## bare, unpassivated (-111) surface of the monoclinic polymorph of HfO2, N atom (bonded to H, C and Si, and to Hf of the surface; donating an H bond to O; one of 2 alike) of intact adsorbed SiH2(NHtBu)2, adsorption density 0.76 nm⁻²
PBEsol ΔSCF on r2SCAN+rVV10 geometries results
remark: its lab check passed, but had no case like this; at best metastable, as a reacted form is lower
N 1s BE (vs. E_vac of the adsorbate-free surface, one-point calibration to experiment): 403.49 eV

## amorphous SiO2 with 4.1 OH per nm², N atom (in C6H18N3Sn; bonded to 2 C and Sn; one of 3 alike) of the adsorbed product of the step O-H* + Sn(NMe2)4 → O-Sn(NMe2)3* + HNMe2, coverage 0.69 per nm²
HSE06 ΔSCF on r2SCAN+rVV10 geometries results
remark: its lab check passed, but had no case like this; one small patch, and a learned potential made the glass; the surface is metastable, as it has a lower form; the product may have lower forms
N 1s BE (vs. E_vac of the adsorbate-free surface, one-point calibration to experiment): 404.04 eV